Experimentally, bulk TlI (Cmcm) has a band gap of 2.8 eV. rev-vdW-DF2 predicts that a 2D form of orthorhombic TlI (3 layers thick) has a computed smallest direct gap of 2.191 eV.

r2SCAN+D3(BJ) predicts that a neutral S-site vacancy (next to 1 Mo and 2 Re) in WMo2ReS8 in Pmm2 (calculated in a cell of 24 atoms) (remark: doubtful: the average over energy may be far from the value at the Fermi level itself, and can even change the other way) has an electronic density of states near the Fermi level (within about 0.4 eV) of 0.122 states/eV per atom.

DFT-PBE gives a neutral Ge-on-Si antisite defect (site 1 of 2) in ordered Ge0.25Si0.75O2 in Cmmm (24-atom host supercell, chemical potentials taken from the elemental phases) a formation enthalpy of 3.24 eV.

When Te (A8, P3121) is measured, the work function is 4.76 eV (photoelectric). PBE+D3(BJ) predicts that trigonal Te (0001) (film 9.9 angstroms in thickness) has an electron work function of 4.36 eV.

MS2 predicts that ordered Hf0.25Zr0.75N in Pm-3m has an electronic density of states near the Fermi level (within about 0.4 eV) of 0.311 states/eV per atom.

DFT-HSE06 gives a neutral Ga-site vacancy (site 1 of 5) in Ga5AlSb6 in P3m1 (calculated in a cell of 36 atoms) (remark: doubtful: a missing or small moment may come from starting with too little spin, or none) a net spin magnetic moment per cell of 0.000 μ_B and a maximum local spin moment of 0.000 μ_B.

DFT-PBE predicts that InGa5N6 in P3m1 has an a-axis length of 3.276 Å and a c of 16.09 Å.

Experimentally, ZnS (P63mc) has a band gap of 3.91 eV (2H, 2 K, gap at Gamma). DFT-PBE predicts that wurtzite ZnS in P63mc has a computed bandgap energy of 2.06 eV.

DFT-PBEsol gives YFeNi2Pt2 in Amm2 a cell volume per atom of 15.1 Å3/atom.

DFT-PBEsol gives Hf3Ge2 (100) in P4/mbm (film 3.6 angstroms in thickness) an electronic density of states near the Fermi level (within about 0.2 eV) of 1.412 states/eV per atom.

PBE+D3(BJ) gives Si on the As site (site 3 of 3) in a sheet of ordered GeAs0.5P0.5 (11.1% Si doping) a net spin magnetic moment per cell of 1 μ_B and a maximum local spin moment of 0.527 μ_B.

DFT-PBEsol predicts that RhNi2Al3 in C2/m has a lowest zone-center optical phonon frequency (negative if imaginary) of 82.50 1/cm.

PBE+D3(BJ) predicts that a neutral Zr-site vacancy in ZrBr3 in P63/mcm (supercell of 24 atoms, under zirconium-rich conditions) has a formation enthalpy of 1.35 eV.

PET-MAD-S 1.6 (machine-learned potential) gives CsLaCdN2 in Cmc21 a lowest zone-center optical phonon frequency (negative if imaginary) of 41.76 1/cm.

DFT-PBEsol predicts that a neutral H interstitial in GeSi3 in P3m1 (48-atom cell) (remark: doubtful: the moment doesn't fit the electron count, so bands are partly filled on this k-mesh) has a net spin magnetic moment per cell of 0.522 μ_B and a maximum local spin moment of 0.007 μ_B.

HSEsol gives a (10-10)-oriented surface of lonsdaleite (C) in P63/mmc (8.7 Å slab, dangling bonds saturated with H) an ionization potential of 3.71 eV.